Calculated properties

Crystal; Symmetry; System; Method; Remark; Result
monoclinic CaSrBa₂Se₃S; C2/m; C2/m order with 42% unlike pairs; optB88-vdW; doubtful: it includes the strain energy of another functional's geometry; energy relative to the Pm order -0.023 meV/atom
monoclinic GaAl₃Ge₄Se₄; C2/m; -; rVV10; -; "energy relative to the Pm order -1.207 meV/atom; shear modulus (Hill average) 20.26 GPa; Young's modulus (Hill average) 51.17 GPa; highest zone-centre vibration of the computed cell 377.2 cm⁻¹; Poisson's ratio (Hill average) 0.263"
monoclinic NiRhSi₃Ge; Cm; -; LDA; doubtful: it includes the strain energy of another functional's geometry; energy relative to the Pm order 5.755 meV/atom
Mo2Se3Te; P-1; P-1 order with 41% unlike pairs; optB88-vdW; doubtful: it includes the strain energy of another functional's geometry; energy relative to the Pm order 4.721 meV/atom
monoclinic WHfO₅; C2/m; Cm order with 86% unlike pairs; LAK; doubtful: it includes the strain energy of another functional's geometry; energy relative to the Pm order -86.59 meV/atom
MnFe5CoGe; Cm; -; r²SCAN; doubtful; energy relative to the Pm order 29.08 meV/atom
TlInSn2Bi2; Pc; -; PET-OMat-S (machine-learned potential); -; energy relative to the Pm order 1.640 meV/atom
monoclinic Fe₂S₃N; Cc; -; BEEF-vdW; doubtful: it includes the strain energy of another functional's geometry; energy relative to the Pm order -36.55 meV/atom